Task: estimate the HSE result for near-interfacial H_i defect in an a-HfO2/a-SiO2 stack (0.1 Å from interface 1 in a-HfO2, bonded to 1 O for q = +1 and to 1 Si for q = -1) (remark: one site in one model; a metastable level; the H stays a proton, with its electrons on the stack's own atoms; this method missed its lab check).
Answer: transition level above valence band of amorphous HfO2 (+1/0) 4.93 eV, transition level below conduction band of amorphous HfO2 (+1/0) 0.62 eV, transition level above valence band of amorphous SiO2 (+1/0) 5.77 eV and transition level below conduction band of amorphous SiO2 (+1/0) 1.70 eV

Task: estimate the TASK result for oxygen vacancy with 2 incorporated hydrogen atoms near the interface of amorphous HfO2 on amorphous Al2O3 (in the amorphous Al2O3, 0.1 Å away from interface 1) (remark: one site in one model; a nearby site is lower; a lower state of another sort isn't counted; the same calculation in HSE06 missed its lab check).
Answer: transition level above valence band of amorphous HfO2 (+2/0) 2.93 eV